DFT results

Sc35GeN31 (space group P4mm) was studied in DFT (r2SCAN), where its bulk modulus equals 177 GPa.

Within DFT (r2SCAN), the (10-11) surface plane of Mn3Fe9Sn8 (space group R-3m) is found to have a surface energy of 1.04 J/m².

Within DFT (r2SCAN), ReIrAl3 (space group P3m1) is found to have a magnetic moment of 0.00 μB per atom.

In2SbTe (space group R3m) was studied in r²SCAN+rVV10, where its shear modulus equals 17 GPa and its Young's modulus equals 43 GPa.

Within DFT (r2SCAN), CaGeN2 (space group I-42d) is found to have a shear modulus of 55 GPa and a Young's modulus of 143 GPa.

Within DFT (r2SCAN), Rh2SbTe3 (space group Pc) is found to have a magnetic moment of 0.00 μB per atom.

La3O4 (space group P-3m1) was studied in DFT (r2SCAN), where its calculated least direct gap equals 0.52 eV and its calculated band gap with spin-orbit coupling equals 0.51 eV.

Sc4As3Se (space group Cmmm) was studied in DFT (r2SCAN), where its formation energy equals -1.70 eV per atom.

FeNi3Pt2 (space group Cmmm) was studied in DFT (r2SCAN), where its volume equals 12.5 Å³ per atom.

The (110) surface of CaCoGe3 (space group Pm-3n) (no spin) was studied in DFT (r2SCAN), where its surface energy equals 1.00 J/m².

Within the study of doping limits (r²SCAN+rVV10, against HSE06's band edges), Al3TeS2 (space group Cm) is found to have a n-type doping limit below the conduction-band bottom of -0.55 eV.

Within r²SCANh, La8BiGa15O36 (space group Cm) is found to have a volume of 13.3 Å³ per atom.

Within r²SCAN+rVV10, CsNbWO5F2 (space group P21) is found to have a magnetic moment of 0.00 μB per atom.

Within DFT (r2SCAN), Ba2Si5N8 (space group Pmn21) is found to have a volume of 12.6 Å³ per atom.

Sb substituting for Te (Sb_Te) in ordered BiTeO3I0.25Cl0.75 (space group P1) was studied in r²SCAN+rVV10, against HSE06's band edges (remark: relaxed again to an a axis 6% shorter than its try's), where its defect's donor level, below the conduction-band bottom equals 2.50 eV, its dopant acceptor level above the valence-band top equals 1.25 eV and its defect's deepest level, from the nearer band edge equals 1.25 eV.

Within DFT (r2SCAN), Co2VAl (space group Fm-3m) is found to have a formation energy of -0.44 eV per atom.